Simulation summary

| formula | symmetry | system | functional | remark | result |
|---|---|---|---|---|---|
| bare Cu(111) surface | - | reaction [C4H9S]* + AlCl3 → Cl* + [C4H9S]AlCl2 at a full inhibitor layer of butanethiol (bound by BuSH → C4H9S* + ½ H2; 6.1 per nm²), 1.48 nm² supercell, gas pressure 10 Pa | transition-state theory on optB88-vdW//r2SCAN+rVV10 | not checked against measurements; with estimated vibrations | activation energy for reaction out of the adsorbed state from the Arrhenius equation at 250 °C 2.16 eV; log10 of the surface reaction rate constant relative to the adsorbed state, k in s⁻¹, T = 250 °C -8.1; log10(k_rev/s⁻¹) at 250 °C 11.8; log10 of the fraction of impinging molecules that react at 250 °C -20.2 |
| W(110), with half a layer of O in threefold hollows (2×1) | - | - | r2SCAN on r2SCAN+rVV10 geometries | - | WF 5.08 eV |
| gas-phase reaction SiCl4(NMe3) → SiCl4 + NMe3 | - | - | PBE0-D3(BJ) | a ligand is only loosely held | R(Si-N_LG) in the reactant, LG = leaving group 3.374 angstrom; total Wiberg-Mayer bond order to the leaving ligand 0.02; QTAIM charge of the leaving ligand in the reactant 0.01 e; vertical bond dissociation energy, electronic energy only 26 kJ/mol |
| reaction CH3C(CH2)CH2* + O* → CH3C(CH)CH2* + OH* on the Mo(321) surface | - | - | harmonic transition-state theory on rev-vdW-DF2 | this method missed its lab check on barriers | lg(kf/s⁻¹) at 200 °C, site-normalised, unit coverages 0.3; lg(kf/s⁻¹) at 300 °C, site-normalised, unit coverages 2.3; lg(kf/s⁻¹) at 400 °C, site-normalised, unit coverages 3.8; log10 kb (s⁻¹ per site, unit coverages) at 300 °C 6.4 |
| I atom loss from gaseous HfOI2 to form HfOI | - | - | CCSD(T)//ωB97X-D3(BJ) | not checked against measurements | bond dissociation energy (BDE) at 0 K 3.57 eV |
| dissociative attachment process e + SeF3 → F⁻ + SeF2 in the gas phase | - | - | CCSD(T)//ωB97X-D3(BJ) | not checked against measurements | 0 K thermochemical threshold energy -0.75 eV |
| a-InGaZnO4 cooled at a rate of 270 × 10¹² K/s | - | nearest metal to an H on metal at an O vacancy holding two H (charge +2) | r2SCAN ΔSCF | not checked against measurements; a learned potential made the glass; some sites include a lasting rearrangement of the glass | 1σ spread of the Ga 2p core-level binding-energy shift over 5 sites where that atom is Ga 0.17 eV |
| Ru(0001), with a full layer of H in fcc hollows | - | C atom (in C11H24N3Zr, which has no bond to the surface; bonded to 3 H and N; C-N 1.44 Å) of reacted ZrCp(NMe2)3 (turned into C11H24N3Zr (with H from the slab, with no bond to the surface)), coverage 0.99 per nm² | r2SCAN ΔSCF on r2SCAN+rVV10 geometries | its lab check passed, but had no case like this; other products may be lower; the hole is probably overscreened in this small cell; a charge-transfer final state, so the main line may lie higher | C 1s BE (vs. EF, one-point calibration to experiment) 286.42 eV |
| an O vacancy with added 2 H near the interface of amorphous Al2O3 on bixbyite In2O3(001) | - | 1.9 Å into the amorphous Al2O3 from interface 1 | r²SCAN | one site in one model; includes a wider rearrangement of the stack; a lower structure may be missing; not checked against measurements | total energy gain from adding 2 free H atoms, charge state +2 throughout 4.15 eV |
| zinc-blende GaP | F-43m | O on P's site, charge 0, spin 1/2, about C3v symmetry, nucleus: Ga with 3 P at 2.36 Å, with the most spin | HSE06 | - | Voronoi atomic spin population ρ 0.387 electrons; PAW-sphere s spin population of the atom 0.106 electrons; p-orbital spin population in the atom's PAW sphere 0.201 electrons; d-projected spin magnetization within the atom's PAW sphere -0.002 electrons |
| Sr–In pair (neutral atoms, isolated) | - | lowest-energy state found, zero impact parameter, as a function of c.m. collision energy | scalar-relativistic MP2 | not checked against measurements | distance of closest approach at 1 eV 2.512 angstrom; distance of closest approach at 3 eV 2.231 angstrom; distance of closest approach at 10 eV 1.871 angstrom; distance of closest approach at 30 eV 1.537 angstrom; distance of closest approach at 100 eV 1.199 angstrom; distance of closest approach at 300 eV 0.933 angstrom |
| methyl-terminated amorphous SiO2 with residual OH (2.8 Si-CH3 and 1.4 OH per nm²), a model of SiOCH | - | reaction O-H* + HfCl4 → O-HfCl3* + HCl at a full inhibitor layer of acetic acid (bound by AcOH + OH* → C2H3O2* + H2O; 0.7 per nm²), 1.45 nm² supercell, gas pressure 10 Pa | transition-state theory on r2SCAN+rVV10 | not checked against measurements; one patch of a glass that a learned potential made; the slab may have a lower form; with estimated vibrations | log10 of the net turnover frequency in s⁻¹ at 150 °C, neglecting competing reactions -3.1; log10 of the net turnover frequency in s⁻¹ at 250 °C, neglecting competing reactions -2.5; log10 of the net turnover frequency in s⁻¹ at 350 °C, neglecting competing reactions -2.1 |
| bare α-Al2O3(0001) slab | - | ordered monolayer of the thiol C11H24S (R-SH → RS* + H*, R = undecyl, H* on a surface anion), 5.11 × 10¹⁴ molecules/cm², 1 per cell | rev-vdW-DF2 | this kind of calculation missed its lab check | height of the monolayer's topmost atom above that of the uncoated surface, excluding hydrogen atoms 15.1 angstrom |
| an isolated pair of neutral Be and Ge atoms | - | lowest electronic state found, classical scattering by the repulsive part of the potential, Ge striking Be at rest, by laboratory energy | scalar-relativistic r2SCAN | not checked against measurements | Sn(E = 906 eV) 341 eV Å²; Sn(E = 2718 eV) 535 eV Å²; Sn(E = 9059 eV) 753 eV Å²; Sn(E = 27177 eV) 875 eV Å² |
| H diffusion in tetragonal MoSi2 from the subsurface toward the Si-terminated (112) facet | - | adsorbed hydrogen at 9.7 atoms per nm² (8 per cell), only the most loosely bound atom below the surface, moving from its most favorable site between 2.15 and 4.3 Å deep to the most favorable one at most 2.15 Å deep | BEEF-vdW on rescaled rev-vdW-DF2 geometries | not checked against measurements; a lower minimum on the inner side makes the barrier from there higher | zero-point-exclusive overall barrier height 0.20 eV |
| individual Pd atom on free-standing graphene with a pore-6 defect (six atoms of one ring removed), its 6 edge atoms each decorated with a single H | - | TS for passing through the sheet | r2SCAN+rVV10 | - | perpendicular distance from the mid-plane of the sheet 0.00 angstrom; Pd Bader charge 0.07 e; Hirshfeld spin population of Pd, N↑ − N↓ 0.00 Bohr magnetons; total magnetic moment 0 Bohr magnetons; minimum Pd–H distance 1.93 angstrom; structural deformation energy of the sheet 0.26 eV |
| rhenium | No. 194 | Ti solute | optB86b-vdW on r2SCAN geometries | the same calculation in r2SCAN missed its lab check on differences between solutes | equilibrium activation energy for diffusion by the vacancy mechanism, relative to its most stable site 4.76 eV |
| beta-silicon nitride | No. 176 | B_{Si}–V_{N}, defect charge 0, Cs point symmetry | HSE06 at r2SCAN's lattice | - | average distance between the defect B atom and 3 neighboring N atoms 1.489 angstrom |
| unsupported (-101) nanosheet comprising 8 cationic layers of m-HfO2 (P21/c) | - | surface oxygen replaced by fluorine (2 F per O), 1 O exchanged per side per 35 Å² | LDA on r2SCAN+rVV10 geometries | not checked against measurements | specific surface energy (mean of both faces, relative to the crystal and free HF and H2O at 0 K) 0.43 J/m²; relative energy ΔE with the bulk m-phase (P21/c) and isolated HF and H2O at 0 K as reference states 117.2 meV per cation; E(products) − E(reactants) per O replaced by 2 F when the clean slab reacts with HF and liberates H2O -2.772 eV; absolute difference in E_vac between the top and bottom surfaces 0.00 eV |
| substitutional S on the Ni site at the NiAl(110)/Ru(0001) coincidence interface | - | 1 solute per 0.93 nm², 8:15 surface unit cell match, twist angle 30°, Ru strain -0.2% and -2.2% | r²SCAN | not checked against measurements; an idealized interface, with no sites tried inside the Ru; the conductor would break within itself first | E_seg,FS (substitutional site in bulk NiAl, solute on the NiAl fracture surface, negative if favourable) -3.53 eV |
| Ru2Si | No. 62 | Ru-rich by 0.2 at.% | r2SCAN + dilute-defect thermodynamics | this method missed its lab check on diffusion in compounds | effective Arrhenius activation energy at 300 °C for vacancy-mechanism diffusion along [010] via V_Ru, vacancy formation included 3.35 eV; effective Arrhenius activation energy at 300 °C for vacancy-mechanism diffusion along [010] via V_Si, vacancy formation included 3.58 eV; Q_eff for Ru interstitial-mediated diffusion, ∥ b, 300 °C (E_f + Em) 4.21 eV |
| gas-phase reaction MoF5(OtBu) → MoF5 + OtBu | - | - | a collision-limit estimate on r2SCAN-D4//PBE0-D3(BJ) | not checked against measurements | upper-bound log10 k(p→∞) at 200 °C, with k in s⁻¹ -14.2; upper-bound log10 k(p→∞) at 300 °C, with k in s⁻¹ -8.3; upper-bound log10 k(p→∞) at 400 °C, with k in s⁻¹ -4.2 |
| Co(C2H5)Cl(ads) on Co(0001) | - | - | RPBE//rev-vdW-DF2 | the same calculation in rev-vdW-DF2 missed its lab check | formation energy taking Co(s), CH4(g), HCl(g) and H2(g) as the reference states 1.64 eV |
| an extra Sn atom in amorphous TiSi | - | relaxed from the largest voids, mean over sites | r²SCAN | a learned potential made the glass | QTAIM charge of Sn at the equilibrium position -0.60 e; atoms-in-molecules (AIM) volume of Sn at its stable site 22.9 Å3; magnetic moment of Sn at rest 0.0 Bohr magnetons; nearest-neighbor distance of Sn in the relaxed structure 2.64 angstrom |